With r²SCAN, we obtain for TaSr<sub>3</sub>O<sub>5</sub> (space group P-3) a density of 5.41 g/cm³, an energy above competing phases of 89 meV/atom, a cohesive energy of 6.09 eV/atom and a states at Fermi level of 0.07 per eV per atom.
With r²SCAN+U, we obtain for MoScO<sub>2</sub> (space group C2/c) a density of 5.14 g/cm³ and an energy above competing phases of 277 meV/atom.
With r²SCAN, we obtain for Zr<sub>2</sub>Sr<sub>3</sub>O<sub>7</sub> (space group I4/mmm) a density of 5.16 g/cm³, an energy above competing phases of 37 meV/atom and a cohesive energy of 6.51 eV/atom.
With r²SCAN+rVV10, we obtain for TiGaSbO<sub>6</sub> (space group P2<sub>1</sub>/c) a density of 5.84 g/cm³, an energy above competing phases of -3 meV/atom and a cohesive energy of 5.47 eV/atom.